First-principles data

bare Ru(0001), tricarbonyl(trimethylenemethane)ruthenium adsorbed on a full inhibitor layer of 1-hexene (bound by BuCHCH2 → C6H11* + ½ H2; 4.4 per nm²), 1.57 nm² cell | transition-state theory on optB88-vdW//r²SCAN+rVV10 (remark: not checked against measurements; with estimated vibrations) | log10[k_des,mol (s⁻¹)] at 150 °C 10.2 | log10[k_des,mol (s⁻¹)] at 250 °C 11.6 | log10[k_des,mol (s⁻¹)] at 350 °C 12.6
a-SiO2 (4.1 OH/nm²), dicarbonyl(cyclopentadienyl)(ethyl)ruthenium adsorbed on a full inhibitor layer of acetic acid (bound by AcOH + OH* → C2H3O2* + H2O; 3.4 per nm²), less one molecule per cell,, 1.45 nm² supercell | transition-state theory on rev-vdW-DF2//r²SCAN+rVV10 (remark: not checked against measurements; one patch of a glass that a learned potential made; the slab has a lower form; with estimated vibrations) | log10[k_des,mol (s⁻¹)] at 150 °C 11.9
clean Cu(110) surface, MoO2Cl2 adsorbed on a full inhibitor layer of butanethiol (bound by BuSH → C4H9S* + ½ H2; 5.6 per nm²), 1.08 nm² supercell | transition-state theory on optB88-vdW//r²SCAN+rVV10 (remark: not checked against measurements; with estimated vibrations) | log10[k_des,mol (s⁻¹)] at 250 °C 13.0
clean W(110) surface, tetrakis(dimethylamido)hafnium adsorbed on a full inhibitor layer of 1-octanethiol (bound by OctSH → C8H17S* + ½ H2; 6.1 per nm²), 1.48 nm² supercell | transition-state theory on optB88-vdW//r²SCAN+rVV10 (remark: not checked against measurements; with estimated vibrations) | log10[k_des,mol (s⁻¹)] at 150 °C 12.1
bare TiN(100) surface, trimethylgallium adsorbed on a full inhibitor layer of butanethiol (bound by BuSH → C4H9S* + ½ H2; 5.6 per nm²), 1.78 nm² supercell | transition-state theory on optB88-vdW//r²SCAN+rVV10 (remark: not checked against measurements; its electronic state is in doubt; the reference layer relaxed to a lower form; with estimated vibrations) | log10[k_des,mol (s⁻¹)] at 150 °C 11.8 | log10[k_des,mol (s⁻¹)] at 250 °C 12.7